{"formula": "monoclinic Ti₄TaNbO₁₃", "sg": "P2/m, #10", "xc": "r2SCAN", "shear modulus G [GPa]": 71, "modulus of elasticity in tension [GPa]": 190}
{"formula": "Li2VCl6", "sg": "R-3", "case": "element: V", "xc": "r²SCAN+U+V (U and V by linear response)", "maximum atomic moment m_max within r²SCAN+U+V [μ_B]": 1.09}
{"formula": "cubic Sc₆Os₆Ga₁₆Al", "sg": "Fm3̄m, #225", "xc": "r2SCAN", "magnetization M [μ_B/atom]": 0.0}
{"formula": "Sn2(OH)Cl2F3", "sg": "P1", "xc": "HSE06", "calculated bandgap energy [eV]": 4.2}